Computed values

With AM05, we obtain for HfZrRe$_4$ (space group P6$_3$mc) (remark: doubtful: it includes the strain energy of another functional's geometry) an E$_f$ of -0.4 eV/atom. With DFT (LDA), we obtain for Mn$_3$Fe$_5$ (space group Pmm2) (remark: doubtful: it includes the strain energy of another functional's geometry) an E$_f$ of -0.1 eV/atom. With SevenNet-0 (machine-learned potential), we obtain for Ag2GeS2Te (space group Imm2) an E$_f$ of -0.2 eV/atom. Calculations on ZrRh$_5$In$_4$ (space group P4/mmm) with DFT-HSE06 (remark: doubtful: it includes the strain energy of another functional's geometry) yield an E$_f$ of -0.8 eV/atom. With DFT-HSE06, we obtain for Y$_4$N$_2$STe$_2$ (space group C2/m) an E$_f$ of -1.9 eV/atom. Calculations on Cd$_2$HgSe$_2$Te (space group Imm2) with PET-OMAD-S (machine-learned potential) yield an E$_f$ of -0.4 eV/atom. Calculations on ScZrZn3 (space group Cmcm) with PET-OMat-S (machine-learned potential) yield an E$_f$ of -0.3 eV/atom. Calculations on Cr2Co (space group I4/mmm) with DFT-HSE06 (remark: doubtful: it includes the strain energy of another functional's geometry) yield an E$_f$ of 1.1 eV/atom. With rSCAN, we obtain for CsRbMgMnF$_6$ (space group Pmmm) (remark: doubtful: it includes the strain energy of another functional's geometry) an E$_f$ of -3.3 eV/atom. With DFT-HSE06, we obtain for Rb$_3$RhClF$_5$ (space group Cm) an E$_f$ of -2.4 eV/atom. Calculations on a free-standing 2D crystal of Sr$_2$CaI$_6$ (space group C2/m) (1-layer-thick film) with r²SCAN+D3(BJ) yield an E$_f$ of -2.1 eV/atom. With DFT-PBEsol, we obtain for ZrTi3Ge2 (space group Fmm2) an E$_f$ of -0.6 eV/atom. Calculations on Pd$_4$Ag$_5$ (space group I4/mmm) with SOGGA (remark: doubtful: it includes the strain energy of another functional's geometry) yield an E$_f$ of 0.0 eV/atom. With DFT-r2SCAN, we obtain for Co4PtNi4 (space group I4/mmm) an E$_f$ of -0.1 eV/atom. With BEEF-vdW, we obtain for Cd$_2$Sn$_2$PAs$_3$ (space group C2) an E$_f$ of -0.1 eV/atom. With DFT-r2SCAN, we obtain for Ba$_4$Nb$_2$O$_9$ (space group P6$_3$/m) an E$_f$ of -3.1 eV/atom. With DFT-HSE06, we obtain for ZrNiCuSi2 (space group I-4m2) (remark: doubtful: it includes the strain energy of another functional's geometry) an E$_f$ of -0.7 eV/atom. Calculations on Cu4Mg2SiGeSe7S (space group Pm) with DFT-PBEsol yield an E$_f$ of -0.5 eV/atom. With PET-OMAD-S (machine-learned potential), we obtain for Ba4Mg4Pb3Ge (space group I4mm) an E$_f$ of -0.5 eV/atom. Calculations on Zr3AlSe (space group Cmcm) with DFT-PBEsol yield an E$_f$ of -0.7 eV/atom. With DFT-PBEsol, we obtain for In5P3S3 (space group Pmm2) an E$_f$ of -0.3 eV/atom. Calculations on anticotunnite magnesium silicide with PET-OMAD-S (machine-learned potential) yield an E$_f$ of -0.1 eV/atom. Measurements on Mg2Si (cubic, Fm-3m) find a formation enthalpy of -63.59 kJ/mol. Calculations on MnFePdNi (space group P3m1) with MACE-MPA-0 (machine-learned potential) yield an E$_f$ of 0.1 eV/atom. Calculations on Bi$_2$SeSCl$_2$ (space group Pmc2$_1$) with r²SCAN+D4 yield an E$_f$ of -0.8 eV/atom.